DFT results

[GGA-PBEsol] Co1 Ge1 S1 Te1 (Cm, no. 8), using the SnGeSTe cell parameters: lowest zone-centre optic mode frequency (negative when imaginary) = 19.43 cm^-1
[HISS] In2 La5 N2 Sc1 (I4/mmm, no. 139): lowest zone-centre optic mode frequency (negative when imaginary) = 43.04 cm^-1
[r2SCAN meta-GGA] Au1 Cd1 Ni2 (P4/mmm, no. 123), uniaxial [100] strain of +1%, laterally clamped: lowest zone-centre optic mode frequency (negative when imaginary) = 82.23 cm^-1
[r2SCAN meta-GGA] NaCd2GaO4 (I-42m), on the lattice of AgCd2GaO4: lowest zone-centre optic mode frequency (negative when imaginary) = 96.06 cm^-1